Task: estimate the DFT (PBE) result for CuSnO2 [P4mm].
Answer: density of states N(E) averaged over approximately EF ± 0.2 eV 0.424 states/eV per atom and Fermi velocity averaged over the Fermi surface 3.350 10⁵ m/s

Q: What does r2SCAN meta-GGA give for WNbCSi [R3m]?
A: The density of states N(E) averaged over approximately EF ± 0.2 eV is 0.767 states/eV per atom and the Fermi velocity averaged over the Fermi surface is 4.036 10⁵ m/s.